DFT results

Within DD-r²SCANH+SOC, orthorhombic La$_{3}$TiO$_{4}$Cl$_{5}$ (Pnma, orthorhombic) ((100) plane strained biaxially by -1%) is found to have a calculated E$_{gap}$ of 5.9 eV.

Within SCAN+rVV10, monoclinic RhPd$_{2}$Pt$_{2}$ (C2/m, monoclinic) (in the RhNi$_{2}$Pt$_{2}$ lattice) is found to have a calculated E$_{gap}$ of 0.0 eV.

K2InGaTe4 (I-4) (I-4 order with 33% unlike pairs) was studied in hybrid DFT (HSE06), where its calculated E$_{gap}$ equals 2.1 eV.

Mg2PbZnSe4 (Pm) was studied in DFT (PBEsol), where its calculated E$_{gap}$ equals 0.9 eV.

orthorhombic In$_{2}$ZnN (Cmcm, orthorhombic) (-1.5% uniaxial strain parallel to [100]) was studied in DFT (r2SCAN), where its calculated E$_{gap}$ equals 0.0 eV.

Within optPBE-vdW, ordered SnZnTe0.5S0.5Se (P3m1) is found to have a calculated E$_{gap}$ of 0.0 eV.

tetragonal ordered Cd$_{0.5}$Zn$_{0.5}$S (P4/mmm, tetragonal) (in the CdZnSe$_{2}$ lattice) was studied in DFT (PBEsol), where its calculated E$_{gap}$ equals 0.0 eV.

rhombohedral Ca$_{2}$NiPdO$_{6}$ (R3, rhombohedral) was studied in CAM-B3LYP, where its calculated E$_{gap}$ equals 5.9 eV.

Within DD-RSH-CAM, triclinic C$_{18}$H$_{10}$S$_{4}$ (P$\bar{1}$, triclinic) (at a pressure of 8 GPa) is found to have a calculated E$_{gap}$ of 1.0 eV.

monoclinic ScInGaAlAs$_{4}$ (Pm, monoclinic) (at a pressure of 1 GPa) was studied in PBE0, where its calculated E$_{gap}$ equals 2.1 eV.

Within hybrid DFT (HSE06), CaZn2Ga (R-3m) (on the lattice of CaCu2Ga) is found to have a calculated E$_{gap}$ of 0.0 eV.

tetragonal LuCu$_{2}$O$_{4}$ (I4$_{1}$/a, tetragonal) (-1% uniaxial strain parallel to [001]) was studied in DFT (PBEsol), where its calculated E$_{gap}$ equals 0.0 eV.